Simulation summary

| Formula | Space group | Functional | Result |
|---|---|---|---|
| CuGa2AsTe2 | I-4m2 | r2SCAN+rVV10 | elastic constant (C11) 113 GPa; elastic constant (C12) 27.0 GPa; elastic constant (C13) 48.3 GPa; elastic constant (C33) 92.8 GPa; elastic constant (C44) 42.6 GPa; elastic constant (C66) 22.0 GPa |
| C7H9NO2 | P-1 | r2SCAN+rVV10 | elastic constant (C44) 6.0 GPa; elastic constant (C55) 7.2 GPa; elastic constant (C66) 11.3 GPa; elastic constant (C14) -0.9 GPa; elastic constant (C15) 4.6 GPa; elastic constant (C16) -2.5 GPa |
| YPd2In2 | P21/m | r²SCAN | elastic constant (C11) 179 GPa; elastic constant (C12) 65.7 GPa; elastic constant (C13) 65.2 GPa; elastic constant (C22) 150 GPa; elastic constant (C23) 74.2 GPa; elastic constant (C33) 136 GPa |
| La2Pt2Sn | P4/mbm | r²SCAN | elastic constant (C11) 119 GPa; elastic constant (C12) 75.1 GPa; elastic constant (C13) 76.6 GPa; elastic constant (C33) 132 GPa; elastic constant (C44) 38.8 GPa; elastic constant (C66) 41.0 GPa |
| Ti2FeB2 | Cmmm | r²SCAN | elastic constant (C44) 119 GPa; elastic constant (C55) 204 GPa; elastic constant (C66) 125 GPa |
| ScSbO4 | I41md | r²SCAN | elastic constant (C11) 415 GPa; elastic constant (C12) 4.7 GPa; elastic constant (C13) 127 GPa; elastic constant (C33) 396 GPa; elastic constant (C44) 101 GPa; elastic constant (C66) 33.5 GPa |
| Mn3Pt | P-4m2 | r²SCAN | elastic constant (C11) 162 GPa; elastic constant (C12) 125 GPa; elastic constant (C13) 85.0 GPa; elastic constant (C33) 183 GPa; elastic constant (C44) 96.6 GPa; elastic constant (C66) 112 GPa |
| C34H26Co2N8O10 | P-1 | r2SCAN+rVV10 | elastic constant (C44) 14.9 GPa; elastic constant (C55) 12.1 GPa; elastic constant (C66) 12.4 GPa; elastic constant (C14) 8.5 GPa; elastic constant (C15) -11.2 GPa; elastic constant (C16) -16.1 GPa |